Simulation summary

According to DFT (r2SCAN), In3GaAl2Sb6 in Pmm2, #25 has a hole mass (harmonic mean over directions) of 0.091 m_e. According to LAK, RbCrTeO6 in P312, #149 (at 5 GPa) has a hole mass (harmonic mean over directions) of 2.697 m_e and a largest spin moment on one atom of 1.215 μB. According to DFT (r2SCAN), Sr3HfTiO7 in I4mm has a hole mass (harmonic mean over directions) of 1.430 m_e. At the PBEsol+D3 level, C8H32N4O16P4 in I-4 (at 4 GPa) shows a hole mass (harmonic mean over directions) of 5.491 m_e. According to LAK, YAlCO in R-3m, #166 has a hole mass (harmonic mean over directions) of 0.415 m_e. At the rev-vdW-DF2 level, Ga4Al4Te3SeS4 in P3m1 (remark: doubtful) shows a hole mass (harmonic mean over directions) of 0.267 m_e. According to DFT-PBEsol, SiO2 in P6322, #182 (-2.4% uniaxial strain along [0001], other dimensions held) has a hole mass (harmonic mean over directions) of 1.633 m_e, an energy relative to the unstrained cell of 7.216 meV/atom and a uniaxial stress, positive in tension of -5.691 GPa. At the DFT (LDA) level, GeIF3 in Cmc21, #36 (at 3 GPa) (remark: doubtful) shows a hole mass (harmonic mean over directions) of 0.974 m_e. At the PBEsol+D3(BJ) level, Mg2HgZnS4 in P3m1, #156 shows a hole mass (harmonic mean over directions) of 0.404 m_e. According to r²SCAN+D3(BJ), C6H4ClNO in P21, #4 (+2% biaxial strain in the (100) plane) (remark: doubtful) has a hole mass (harmonic mean over directions) of 3.594 m_e. According to DFT-PBEsol, MgPb3SnTe5 in R-3m, #166 (R3m order with 14% unlike pairs) has a hole mass (harmonic mean over directions) of 0.145 m_e and an energy relative to the R3m order with 29% unlike pairs of 4.600 meV/atom. At the mTASK level, Na2CdBr4 in Cmmm, #65 (-1.5% uniaxial strain along [001]) (remark: doubtful) shows a hole mass (harmonic mean over directions) of 1.790 m_e. According to DFT-PBEsol, Mg3Zn3S4Se2 in P3m1, #156 has a hole mass (harmonic mean over directions) of 0.434 m_e, a shear modulus (Hill average) of 21.21 GPa, a Young's modulus (Hill average) of 57.18 GPa, an elastic constant C11 of 93.91 GPa and an elastic constant C12 of 49.21 GPa. According to DFT-PBEsol, K2ScInO4 in P-6m2, #187 (+2% biaxial strain in the (0001) plane) (remark: doubtful) has a hole mass (harmonic mean over directions) of 1.268 m_e. At the vdW-DF-cx level, Cs2SnF2Br4 in C2/m, #12 (remark: doubtful) shows a hole mass (harmonic mean over directions) of 1.128 m_e. According to DFT (r2SCAN), thortveitite-type Mg2As2O7 in C2/m, #12 (-1% uniaxial strain along [010]) (remark: doubtful) has a hole mass (harmonic mean over directions) of 1.367 m_e. At the DFT-PBEsol level, La2S2HF in Ama2, #40 shows a hole mass (harmonic mean over directions) of 0.971 m_e, a shear modulus (Hill average) of 50.66 GPa, a Young's modulus (Hill average) of 128.1 GPa, a highest zone-centre vibration of the computed cell of 1102 cm⁻¹, an energy relative to the P-6m2 order of 1.937 meV/atom and a Poisson's ratio (Hill average) of 0.264. According to DFT (LDA), Cd2ZnS2Se in P3m1, #156 (at 6 GPa) has a hole mass (harmonic mean over directions) of 0.294 m_e. At the DFT (LDA) level, MgCd2HgSe4 in P3m1, #156 (remark: doubtful: the gap is so narrow that the bands may be inverted) shows a hole mass (harmonic mean over directions) of 0.116 m_e. According to rVV10, C9H14I6N2O4 in P21, #4 (remark: doubtful) has a hole mass (harmonic mean over directions) of 3.127 m_e. At the DFT (r2SCAN) level, Pb2SiS4 in P21/m, #11 (remark: doubtful: two programs disagree under PBEsol) shows a hole mass (harmonic mean over directions) of 0.673 m_e. At the DFT (LDA) level, In2SeS in P-6m2 shows a hole mass (harmonic mean over directions) of 0.147 m_e. At the r²SCAN+D3(BJ) level, C6Cl2N4S2 in P21/c (at 6 GPa) shows a hole mass (harmonic mean over directions) of 2.301 m_e. At the MS2 level, HfSnO4 in P-4m2, #115 (at 6 GPa) shows a hole mass (harmonic mean over directions) of 1.412 m_e. At the PBEsol+D3 level, CTe2 in P42/mnm, #136 (remark: doubtful: the gap is so narrow that the bands may be inverted) shows a hole mass (harmonic mean over directions) of 0.384 m_e. At the rev-vdW-DF2 level, C10H8Br2Cl2P2Pt in P-1, #2 (remark: doubtful) shows a hole mass (harmonic mean over directions) of 5.644 m_e. According to r²SCAN+D3(BJ), C23H12F3NO6Te4 in P-1, #2 has a hole mass (harmonic mean over directions) of 1.903 m_e. According to DFT-PBEsol, Ba3SrNb2O9 in P-3m1 (+1.2% uniaxial strain along [11-20]) (remark: doubtful) has a hole mass (harmonic mean over directions) of 1.798 m_e. At the mBJ level, ScIn3AlN5 in Imm2, #44 shows a hole mass (harmonic mean over directions) of 0.897 m_e. According to DFT (r2SCAN), MgGeAs2 in I-42d has a hole mass (harmonic mean over directions) of 0.196 m_e. According to vdW-DF2, a 2D slab of ScGeBiTe4 (+1.5% biaxial strain in its plane) has a hole mass (harmonic mean over directions) of 0.651 m_e, an energy relative to the unstrained cell of 2.988 meV/atom and a mean in-plane stress, positive in tension of 1.326 N/m. According to DFT (r2SCAN), Ba2Bi2O5 in P21/c, #14 has a hole mass (harmonic mean over directions) of 1.461 m_e.